Computed values

Within r2SCAN, an O atom (bonded to 1 In and 3 Zn; 3.59 Å from the defect) at two interstitial H from a split H2 (charge 0; as one H on metal and a hydroxyl; the metals nearest to either H are Zn at 1.7 Å, Zn at 1.7 Å, Zn at 2.3 Å, Zn at 2.4 Å and Zn at 2.6 Å) in amorphous In-Zn-O with In:Zn = 1:5 (remark: not checked against measurements; a learned potential made the glass; with the core hole its sign may differ) is found to have an O 1s XPS binding energy shift (initial-state approximation) referenced to the mean of all O sites in the defect-free film of 0.03 eV and an initial-state oxygen 1s core-electron binding energy minus that of the same atom without the defect of 0.07 eV.
Within r2SCAN+rVV10, the polar Pca2₁ phase of HfO2 with 12.5 cat.% Sc and 6.25 cat.% Mo (zero external stress, one special quasi-random Hf26Sc4Mo2O64 cell, domain-wall-free switching with interchange of the spacer and polar layers) (remark: this method missed its lab check; another path to the same state is lower; real films switch at far lower fields) is found to have a homogeneous-switching coercive field from the path's steepest slope, forward of 11.5 MV/cm and a theoretical intrinsic coercivity from the steepest slope of the polarization-reversal path, backward of 13.4 MV/cm.
An O atom (neighbours Ga at 1.89 Å (which has 4 O), In at 2.22 Å (6 O), Zn at 2.25 Å (5 O), In at 2.46 Å (6 O), In at 2.54 Å (4 O); 3.01 Å from the defect) at an O vacancy (charge 0; the missing O was bonded to 1 In, 1 Ga and 1 Zn; nearest metals In at 1.8 Å, Ga at 2.5 Å, Zn at 2.6 Å, Zn at 2.7 Å and In at 3.3 Å) in amorphous In-Ga-Zn-O (In:Ga:Zn = 3:2:1) was studied in r2SCAN ΔSCF (remark: not checked against measurements; a learned potential made the glass; it may ionize in a larger cell), where its O 1s core-level binding energy shift relative to the O average in the defect-free film equals -0.36 eV.
tetragonal (P42/nmc) HfO2 with Mg on 6.25% of the cation sites and compensating vacancies on 3.12% of the O sites (clamped to the polar phase's (001) plane at -2% biaxial strain, in its own lowest orientation, one quasi-random Hf30Mg2O62 cell) was studied in LDA (remark: not checked against measurements; the tetragonal cell is distorted, and is tetragonal only on average), where its average ion-clamped dielectric constant ε_∞ equals 5.04.
the dissociation of adsorbed SiHCl3 into adsorbed SiCl3 and H on I-covered, Si-terminated tetragonal MoSi2(112) (5.6 I nm⁻²) (slab cell with a surface area of 1.24 nm²) was studied in optB88-vdW//rev-vdW-DF2 (remark: the same calculation in rev-vdW-DF2 missed its lab check on clean surfaces' barriers; the surface itself rearranges; the barrier may be too high, as the path starts above the reactants' lowest state; the layer rearranges into a higher form than its reference, and a lower one may exist; the search may have missed a lower arrangement of the layer), where its forward activation barrier from the adsorbed reactant equals 2.25 eV.
Mg-Ti co-doped h-BN-like AlN (8.33% Mg, 8.33% Ti of cation sites), constrained to be planar (in-plane lattice fixed to that of wurtzite (0001) at -2% biaxial strain, one Al40Mg4Ti4N48 special quasirandom structure) was studied in r2SCAN (remark: not checked against measurements), where its ΔE vs. wurtzite film equals 481.2 meV per formula unit.
a 6-layer stack of MoS2 in AbA CaC AbA BcB CaC AbA stacking (sites lettered from the bottom, anions in capitals) was studied in rev-vdW-DF2 (remark: not checked against measurements), where its calculated VBM–CBM gap equals 0.85 eV.
A silver interstitial (Ag(i)) in cubic Sc2O3 (in the lowest-energy configuration along its migration path) was studied in HSE06 (remark: a rival form or path lies close; not checked against measurements), where its ΔV_rel (q = +1, E_F = E_V) equals 14.4 Å³ and its trace of the relaxation volume tensor for q = +1, E_F at the CBM equals 15.7 Å³.